DFT results

Calculations on a (110) slab of cubic ZnTe (12.9 Å film) with DFT (PBEsol) yield an electron affinity of 3.46 eV. Experiment gives ZnTe (cubic, F-43m) an electron affinity of 3.5 eV. With DFT (PBE), we obtain for a (110) slab of ordered Mg0.8Zn0.2O (I4/m) (4.7 Å film) an electron affinity of 2.81 eV. Calculations on a (11-20) slab of In3AsSb2 (P3m1) (6.8 Å film) with revPBE yield an electron affinity of 4.16 eV. Calculations on a neutral Pt vacancy in a sheet of PtS2 (under +2% of biaxial strain in its plane, 36-atom cell) with hybrid DFT (HSE06) yield an electron affinity of 4.81 eV. Calculations on a (100) slab of GaIn2N3 (Cmc21) (15.6 Å film) with DFT (PBEsol) yield an electron affinity of 4.86 eV. With PBE+D3(BJ), we obtain for a 2D form of In6Se5S (Cm) (2 layers) (remark: doubtful) an electron affinity of 4.66 eV. Calculations on a 2D form of 2H-SnS2 (P-3m1) (3 layers) with PBE+D3(BJ) yield an electron affinity of 5.21 eV. When SnS2 (P-3m1) is measured, the electron affinity is 4.16 eV (single crystal, 300 K, slight surface contamination, possible band bending, XPS and IPES). Calculations on a 2D form of ordered GaTe0.5Se0.5 (P-3m1) (4 layers) with PBE+D3(BJ) yield an electron affinity of 4.00 eV.